DFT results

Si(100) slab with Br surface coverage of 1.7 atoms per square nanometre, built from the bare p(2×2) surface with buckled dimers, removal of one surface atom as SiBr2(g), surface area of 1.18 nm² per cell / r²SCAN+rVV10 (remark: not checked against measurements; an upper bound) / energy cost of removal at the easiest site found, with any ligands abstracted from the surface 5.51 eV
alpha-quartz SiO2 (space group P3221), interstitial B, charge +3, atom: B with 4 O at 1.50 to 1.51 Å, part of the defect / PBEsol ΔSCF on r²SCAN geometries (remark: such values missed their lab check, which had only other elements) / B 1s core-level binding energy shift relative to substitutional B on the Si site in charge state -1 6.91 eV
InGaZnO₄ (space group P2/m), substitutional Hg on the Ga site (Hg_{Ga}), ordered cations, spin moment of 0 μB in the +1 charge state and 1 μB in the 0 charge state / DD-r²SCAN / generalized coordinate change ΔQ, charge states +1/0 1.72 amu^½ Å / peak atomic displacement for the +1/0 charge-state pair 0.14 Å
zinc-blende GaP (space group F-43m), Ru on Ga's site, net spin 2 μB at charge -1 and 3 μB at charge -2 / r2SCAN meta-GGA (remark: the spin is unsure) / generalized coordinate change ΔQ, charge states -1/-2 1.80 amu^½ Å / peak atomic displacement for the -1/-2 charge-state pair 0.10 Å